{"formula": "reduced-density amorphous InGaZnO₄ (ρ = 5.24 g cm⁻³)", "case": "undefected host, quenched structure no. 2", "xc": "LAK ΔSCF on r²SCAN geometries", "remark": "such values missed their lab check; a learned potential made the glass", "change in the mean binding-energy difference O 1s less In 3d (relative to crystalline In2O3) [eV]": 0.17, "change in the mean binding-energy difference O 1s less Ga 2p (relative to crystalline β-Ga2O3) [eV]": -0.26, "change in the mean binding-energy difference O 1s less Zn 2p (relative to crystalline ZnO) [eV]": -0.30}
{"formula": "amorphous In-Ga-Zn-O (In:Ga:Zn = 3:1:2)", "case": "undefected host, quenched structure no. 4", "xc": "r²SCAN ΔSCF", "remark": "such values missed their lab check; a learned potential made the glass", "change in the mean binding-energy difference O 1s less In 3d (relative to crystalline In2O3) [eV]": 0.05, "change in the mean binding-energy difference O 1s less Ga 2p (relative to crystalline β-Ga2O3) [eV]": -0.30, "change in the mean binding-energy difference O 1s less Zn 2p (relative to crystalline ZnO) [eV]": -0.43}
{"formula": "amorphous In-Ga-Zn-O (In:Ga:Zn = 1:1:2)", "case": "undefected host, quenched structure no. 6", "xc": "LAK ΔSCF on r²SCAN geometries", "remark": "such values missed their lab check; a learned potential made the glass", "change in the mean binding-energy difference O 1s less In 3d (relative to crystalline In2O3) [eV]": 0.06, "change in the mean binding-energy difference O 1s less Ga 2p (relative to crystalline β-Ga2O3) [eV]": -0.34, "change in the mean binding-energy difference O 1s less Zn 2p (relative to crystalline ZnO) [eV]": -0.37}
{"formula": "amorphous In-Ga-Zn-O (In:Ga:Zn = 1:3:2)", "case": "undefected host, quenched structure no. 5", "xc": "r²SCAN ΔSCF", "remark": "such values missed their lab check; a learned potential made the glass", "change in the mean binding-energy difference O 1s less In 3d (relative to crystalline In2O3) [eV]": 0.26, "change in the mean binding-energy difference O 1s less Ga 2p (relative to crystalline β-Ga2O3) [eV]": -0.21, "change in the mean binding-energy difference O 1s less Zn 2p (relative to crystalline ZnO) [eV]": -0.27}
{"formula": "amorphous In-Ga-Zn-O (In:Ga:Zn = 2:2:1)", "case": "pristine", "xc": "r²SCAN ΔSCF", "remark": "such values missed their lab check; a learned potential made the glass", "change in the mean binding-energy difference O 1s less In 3d (relative to crystalline In2O3, highest of 8 quenched samples) [eV]": 0.13, "scatter (1σ) of the change in the mean binding-energy difference O 1s less In 3d (over 8 quenched samples) [eV]": 0.05, "change in the mean binding-energy difference O 1s less Zn 2p (relative to crystalline ZnO, mean over 8 quenched samples) [eV]": -0.32, "change in the mean binding-energy difference O 1s less Zn 2p (relative to crystalline ZnO, lowest of 8 quenched samples) [eV]": -0.47, "change in the mean binding-energy difference O 1s less Zn 2p (relative to crystalline ZnO, highest of 8 quenched samples) [eV]": -0.20, "scatter (1σ) of the change in the mean binding-energy difference O 1s less Zn 2p (over 8 quenched samples) [eV]": 0.1}